{"formula": "AuRbS3", "sg": "C2/c, #15", "xc": "r2SCAN+rVV10", "net magnetic moment [μB/atom]": 0.00}